| Formula | Symmetry | Case | Functional | Remark | Result |
|---|---|---|---|---|---|
| FeCo2Ni | R3m | (11-20) surface, 3.7 Å film | HSE06 | - | computed band gap 0.00 eV |
| calcium zinc gallium silicide (Ca2Zn4Ga3Si) | P-4m2, #115 | zinc-site indium (InZn) (site 3 of 3), 1 in 12 | HISS | - | density of states within about 0.4 eV of the Fermi level 0.238 states/eV per atom |
| AsO2 | - | sheet | HSEsol | - | electron affinity 4.52 eV |
| strontium nickel fluoride (SrNiF6) | R-3m, #166 | (11-20) slab, 10.7 Å film | r2SCAN+rVV10 | - | surface energy 0.41 J/m² |
| Ta4AlC3 MAX phase | - | carbon-site chlorine (ClC) (site 1 of 2), 4.17% Cl | r2SCAN | - | density of states within about 0.4 eV of the Fermi level 0.317 states/eV per atom |
| ordered VCl1.5Br1.5 | P-62m, #189 | vanadium-site magnesium (Mg_V), 1 in 6 | MACE-MPA-0 (machine-learned potential) | doubtful: it includes the strain energy of another functional's geometry | substitution energy -1.06 eV |
| Zr2N2Te | P-3m1 | neutral Te vacancy, 30-atom cell | HSE06 | - | density of states within about 0.4 eV of the Fermi level 0.158 states/eV per atom |
| intermetallic Co8In | I4/mmm, #139 | - | r2SCAN | - | magnetic moment 1.56 μB per atom |
| Hf2ZrNbS8 | P-3m1 | Sb substituting for S (site 1 of 4), 1 in 24 | r2SCAN+SOC | doubtful: it includes the strain energy of another functional's geometry | substitution energy 3.45 eV |
| intermetallic TaPt2 | Immm, #71 | (001) slab, 12.7 Å film | r2SCAN+SOC | - | density of states within about 0.2 eV of the Fermi level 0.788 states/eV per atom |
| potassium gallium selenide (KGaSe2) | C2/c, #15 | (001) slab, 21.4 Å film | LDA | - | electron affinity 3.24 eV |
| zirconium titanium tin silicide (Zr3Ti3Sn2Si) | P-62m, #189 | zirconium-site hafnium (HfZr), 1 in 9 | r2SCAN | - | lattice constant a 7.277 Å; lattice constant c 3.880 Å; mean distance from the doped site to its 11 nearest neighbours 3.088 Å; change in volume per atom -0.283 % |
| Hf3Nb2C3N2 | - | (110)-oriented film, about 9 Å thick (on the ordered crystal's own axes) | r2SCAN | - | work function 2.92 eV |
| silicon | - | (311) slab, 9.8 Å film, hydrogen-capped | r2SCAN | - | electron affinity 3.62 eV |
| RbK3Na2As2 | P3m1 | neutral H interstitial, 32-atom cell | BEEF-vdW | doubtful: the moment doesn't fit the electron count, so bands are partly filled on this k-mesh | net spin moment of the cell 0.517 μB; largest spin moment on one atom 0.043 μB |
| intermetallic WIr2In | P4/mmm, #123 | (110) slab, 4.0 Å film | PBEsol | - | density of states within about 0.2 eV of the Fermi level 0.889 states/eV per atom |
| hafnium gallium carbide (Hf10Ga6C) | P-31m, #162 | (11-20) slab, 7.9 Å film | HSE06 | - | density of states within about 0.2 eV of the Fermi level 0.567 states/eV per atom |
| Zr3PtNiAuZn3 | P3, #143 | neutral gold antisite on the zirconium site (AuZr), 27-atom cell, from the pure elements | PET-OMAD-S (machine-learned potential) | - | formation energy 1.73 eV |
| intermetallic Ti2MoAl | P4/mmm, #123 | (110) slab, 13.7 Å film | r2SCAN+SOC | - | work function 4.59 eV |
| calcium palladium tin germanide (CaPdSnGe) | Cmc21, #36 | - | LDA | - | density of states within about 0.4 eV of the Fermi level 0.363 states/eV per atom |
| intermetallic Hf5Fe4Pd | P4/mmm, #123 | (101) slab, 6.0 Å film | r2SCAN+rVV10 | doubtful: it includes the strain energy of another functional's geometry | surface energy 2.99 J/m² |
| CoNi2Sn4 | C2/m | - | SevenNet-0 (machine-learned potential) | without LO-TO splitting | highest zone-center phonon 220 cm⁻¹ |
| intermetallic TiNb | P4/mmm, #123 | (110) slab, 9.7 Å film | HSE06 | - | work function 4.80 eV |
| Y2Cr2CSi2 | C2/m, #12 | neutral silicon monovacancy (VSi), 28-atom cell, from the pure elements | HSE06 | doubtful: it includes the strain energy of another functional's geometry | formation energy 3.50 eV |
| SrLaPt2P2 | P-3m1 | - | MS1 | - | density of states within about 0.4 eV of the Fermi level 0.301 states/eV per atom |
| Ir3Co4 | R-3m | - | r2SCAN | - | formation energy 0.07 eV per atom |
| AlB2-type TiB2 | P6/mmm | Li substituting for Ti, 1 in 8 | OFR2 | - | density of states within about 0.4 eV of the Fermi level 0.182 states/eV per atom |
| ordered Cd0.5Zn0.5SiP2 | I-4, #82 | cadmium-site gold (AuCd), 1 in 5 | r2SCAN | - | net spin moment of the cell 0.928 μB; largest spin moment on one atom 0.146 μB |
| ZnSbI | Cmcm | - | HSE06+D3 | - | volume 34.8 Å³ per atom |
| intermetallic Ir2Rh3Pt2 | C2/m, #12 | - | HSE06 | - | density of states within about 0.4 eV of the Fermi level 0.929 states/eV per atom |
| indium diiodide | Pnna, #52 | (001) slab, 16.6 Å film | PBEsol | - | computed band gap 1.56 eV |
| NaAsS2 | C2/c, #15 | (100) slab, 13.2 Å film | r2SCAN+rVV10 | doubtful: it includes the strain energy of another functional's geometry | surface energy 0.41 J/m² |